{"compound": "diffusion of Pd through the fcc Au lattice", "method": "DFT (r2SCAN)", "remark": "this method missed its lab check", "migration barrier of the pair of substitutional Pd and a vacancy on Au sites [eV]": 0.95}